{"compound": "ZnAuPdBa", "space_group": "R3m", "method": "DFT (r2SCAN)", "nearest neighbours (Pd–Zn) [Å]": 2.62, "nearest neighbours (Au–Zn) [Å]": 2.68, "nearest neighbours (Ba–Pd) [Å]": 3.31}
{"compound": "fcc TbH₃", "method": "DFT (r2SCAN)", "nearest neighbours (H–H) [Å]": 2.24, "nearest neighbours (Tb–H) [Å]": 2.24}
{"compound": "FeMgLa₄", "space_group": "Immm", "method": "DFT (r2SCAN)", "nearest neighbours (Fe–Fe) [Å]": 2.35, "nearest neighbours (La–Fe) [Å]": 2.84, "nearest neighbours (La–Mg) [Å]": 3.57}
{"compound": "CrGeTe₃", "space_group": "Cmc2₁", "method": "r²SCAN+rVV10", "nearest neighbours (Ge–Te) [Å]": 2.70, "nearest neighbours (Cr–Te) [Å]": 2.72}
{"compound": "MnNbO4", "space_group": "C2/m", "method": "r²SCAN+U", "nearest neighbours (Nb–O) [Å]": 1.76, "nearest neighbours (Mn–O) [Å]": 1.89}
{"compound": "AlMnLiO₄", "space_group": "Imma", "method": "r²SCAN+U", "nearest neighbours (Al–O) [Å]": 1.90, "nearest neighbours (Li–O) [Å]": 1.90, "nearest neighbours (Mn–O) [Å]": 1.90}
{"compound": "PaSr₂K₃S₆", "space_group": "C2/m", "method": "r²SCAN+rVV10", "nearest neighbours (Pa–S) [Å]": 2.67, "nearest neighbours (Sr–S) [Å]": 2.98, "nearest neighbours (K–S) [Å]": 3.13}
{"compound": "Pu₂TlS₆", "space_group": "Immm", "method": "DFT (r2SCAN)", "nearest neighbours (S–S) [Å]": 2.07, "nearest neighbours (Pu–S) [Å]": 2.77, "nearest neighbours (Tl–S) [Å]": 3.35}